Ga5AlN5P in P3m1, at 8 GPa / DFT (LDA) / density of states within about 0.4 eV of the Fermi energy 0.056 states/eV per atom
Mg3ZnO4 in Pm-3m, No. 221 / HSE06@PBE / calculated min. direct gap 5.169 eV
CsKMnF4 in I4mm / hybrid DFT (HSE06) / magnetic moment per atom 0.71 μ_B/atom
K2ClI in R-3m, No. 166 / GW (G0W0 from PBEsol) / calculated bandgap 6.24 eV
W2MoN3 in P-6m2, No. 187 / DFT-PBEsol / volume per atom 10.1 Å3/atom
TiSnS4, sheet / DFT-PBE / work function Φ 6.25 eV
tetragonal zirconium dioxide, +1.5% strain applied along the [001] axis / GW (G0W0 from PBE) / calculated min. direct gap 5.713 eV; vs experiment: ZrO2 (tetragonal, P42/nmc): smallest direct gap 5.87 eV (film, nanostructure, 5 nm layers in Al2O3 nanolaminate, Al2O3 absorption subtracted, optical transmission and reflection)
RhCo2 in C2/m / WC / density of states within about 0.2 eV of the Fermi energy 1.411 states/eV per atom / spin polarization ratio near the Fermi energy -37.87 % / highest spin moment of any atom 1.853 Bohr magnetons
NbSSe in R3m, No. 160, under biaxial strain of +0.8% in the (0001) plane / PBE+D3(BJ) / lattice parameter a 3.386 Å / length of lattice vector c 18.08 Å / density 5.659 g cm⁻³ / ⟨dNN⟩ 2.512 Å / minimum first-shell coordination distance d_min of S 2.462 Å / d_max from S to its first coordination shell 2.462 Å
Si2GeO6 in C2, No. 5, under biaxial strain of -2% in the (001) plane / CHGNet 0.3.0 (machine-learned potential) / volume per atom 13.4 Å3/atom
SrYCoO4 in Cmmm, No. 65, ordering with Amm2 symmetry, 67% of pairs unlike / AM05 (remark: doubtful) / density of states within about 0.4 eV of the Fermi energy 0.382 states/eV per atom / spin polarization ratio near the Fermi energy -23.88 %
EuGa4 in I4/mmm, No. 139, under biaxial strain of +1.5% in the (001) plane / DFT-PBE (remark: doubtful) / density of states within about 0.2 eV of the Fermi energy 0.449 states/eV per atom / spin polarization ratio near the Fermi energy 39.59 %
ScInN2 in Imma, No. 74 / SevenNet-l3i5+D3(BJ) (machine-learned potential) / Voigt–Reuss–Hill shear modulus 95.46 GPa / VRH-averaged elastic modulus E 244.7 GPa / maximum zone-centre vibrational frequency of the computational cell 576.2 cm⁻¹ / energy relative to the ordered R-3m structure 12.21 meV atom⁻¹ / Poisson's ratio (Hill) 0.282 / longitudinal sound velocity vl (polycrystalline) 6.958 km s⁻¹
wurtzite magnesium oxide / GLLB-SC / hole conductivity effective mass (directional harmonic mean) 1.003 mₑ
brookite titanium dioxide / PBEsol0 / calculated min. direct gap 4.504 eV; vs experiment: band gap 3.1 eV (brookite)
tetragonal barium carbide in I4/mmm, No. 139 / PET-OMAD-S (machine-learned potential) / volume per atom 22.3 Å3/atom
BaMo6S8 in R-3, -0.5% biaxial strain in the (0001) plane / MACE-MPA-0 (machine-learned potential) / E_strained − E_unstrained 0.258 meV atom⁻¹ / mean in-plane stress σ∥ (positive = tensile) -0.428 GPa
CuTe (copper monotelluride), sheet, biaxial in-plane strain ε = +1% / DFT-PBEsol (remark: without LO-TO splitting) / highest phonon wavenumber at q = 0 (without LO–TO splitting) 211 cm⁻¹
ZrTi7Si8 in Pmmm, No. 47, +1% strain applied along the [100] axis / DFT-PBEsol / volume per atom 14.6 Å3/atom
GeSi3O8 in Immm, No. 71, under biaxial strain of +0.75% in the (001) plane / DFT (LDA) / calculated bandgap 3.64 eV
Os (osmium) in P63/mmc, No. 194, under biaxial strain of +1.5% in the (0001) plane / PET-OMat-S (machine-learned potential) / min. optical phonon freq. at Γ (imag. as negative) 157.6 cm⁻¹
Ag3As (silver arsenide) in Pmm2, No. 25, under biaxial strain of +2% in the (001) plane / PET-MAD-S 1.6 (machine-learned potential) / volume per atom 18.0 Å3/atom
Ni2InSn in Fm-3m, No. 225 / MACE-MPA-0 (machine-learned potential) / min. optical phonon freq. at Γ (imag. as negative) 54.84 cm⁻¹
Hf3TiO8 in P-42m, No. 111, lattice parameters set to Hf3ZrO8 values / revPBE / average electron effective mass 2.36 mₑ